{"compound": "As2GaNa3", "space_group": "Ibam", "method": "r²SCAN+rVV10", "energy above hull [meV/atom]": 3, "cohesive energy [eV/atom]": 2.64, "density [g/cm³]": 3.37}
{"compound": "Ba2SmNbO6", "space_group": "Fm-3m", "method": "r2SCAN meta-GGA", "mean Bader charge (Ba) [e]": 1.59, "mean Bader charge (Sm) [e]": 2.15, "mean Bader charge (Nb) [e]": 2.88, "mean Bader charge (O) [e]": -1.37}
{"compound": "Al4Au3Ca2Si", "space_group": "P-4m2", "method": "r2SCAN meta-GGA", "states at the Fermi level [per eV per atom]": 0.40}
{"compound": "Co2Fe3Y", "space_group": "P6/mmm", "method": "r2SCAN meta-GGA", "unscreened plasma energy of free electrons [eV]": 4.52, "least unscreened plasma energy over polarisations [eV]": 4.20, "lowest plasmon [eV]": 8.26, "plasmonic quality −ε1/ε2 at 633 nm": 0.07, "sunlight absorbed by an opaque piece [%]": 39, "daylight through a 10 nm film [%]": 21}
{"compound": "La4Mg3Ni2", "space_group": "P2/m", "method": "r2SCAN meta-GGA", "bulk modulus [GPa]": 37}
{"compound": "ordered Hf0.5Zr1.5Cu", "space_group": "P4mm", "method": "r2SCAN meta-GGA", "interband ε2 (3 eV)": 13, "interband ε2 (5 eV)": 10}
{"compound": "Ta2NbAu", "space_group": "Cmmm", "method": "r2SCAN meta-GGA", "unscreened plasma energy of free electrons [eV]": 5.53, "least unscreened plasma energy over polarisations [eV]": 4.22, "lowest plasmon [eV]": 15.54, "plasmonic quality −ε1/ε2 at 633 nm": 0.54, "sunlight absorbed by an opaque piece [%]": 34, "daylight through a 10 nm film [%]": 24}
{"compound": "FrHO7S2", "space_group": "P-1", "method": "r2SCAN meta-GGA", "volume [Å³ per atom]": 16.8}
{"compound": "Co2Fe3Ir3", "space_group": "Pmmm", "method": "r2SCAN meta-GGA", "field gradient Vzz (Co) [×10²¹ V/m²]": 0.91, "field gradient's asymmetry (Co)": 0.72, "quadrupole coupling size (Co) [MHz]": 9.27, "highest NQR line (Co) [MHz]": 1.88}
{"compound": "NpRuSbH2", "space_group": "Cmcm", "method": "r2SCAN meta-GGA", "magnetisation [T]": 0.70, "spin polarisation at Fermi level [%]": 35}
{"compound": "vacancy-ordered double perovskite Br6PtRb2", "method": "r²SCAN+rVV10", "mean Bader basin volume (Rb) [Å³]": 27.6, "mean Bader basin volume (Pt) [Å³]": 15.9, "mean Bader basin volume (Br) [Å³]": 34.3}
{"compound": "CLa2Mo2Si2", "space_group": "C2/m", "method": "r2SCAN meta-GGA", "electrons per atom (filled shells, La 5d)": 2.1, "electrons per atom (filled shells, La 4f)": 0.2, "band centre from the Fermi level (filled shells, La 4f) [eV]": -1.82, "electrons per atom (filled shells, Mo 4d)": 5.2, "band centre from the Fermi level (filled shells, Mo 4d) [eV]": -2.35, "electrons per atom (filled shells, Si 3p)": 2.9}
{"compound": "CaGaRu", "space_group": "P4/nmm", "method": "r2SCAN meta-GGA", "electrons per atom (filled shells, Ru 4d)": 7.7, "band centre from the Fermi level (filled shells, Ru 4d) [eV]": -1.68, "electrons per atom (filled shells, Ga 4s)": 1.3, "band centre from the Fermi level (filled shells, Ga 4s) [eV]": -6.49, "electrons per atom (filled shells, Ga 4p)": 2.4, "band centre from the Fermi level (filled shells, Ga 4p) [eV]": -2.38}
{"compound": "Ca2Ni7ZnAs3", "space_group": "I-4m2", "method": "r2SCAN meta-GGA", "magnetisation [T]": 0.028, "spin polarisation at Fermi level [%]": -16}
{"compound": "Bi-V", "method": "r²SCAN+rVV10", "bulk modulus [GPa]": 60, "expt.": "Bi (I, R-3m): bulk modulus = 31.5 GPa"}
{"compound": "SnV2(P2O7)2", "space_group": "P1", "method": "r²SCAN+U", "electrons per atom (filled shells, P 3p)": 1.1, "band centre from the valence band top (filled shells, P 3p) [eV]": -7.16, "electrons per atom (filled shells, O 2p)": 5.0, "band centre from the valence band top (filled shells, O 2p) [eV]": -4.80}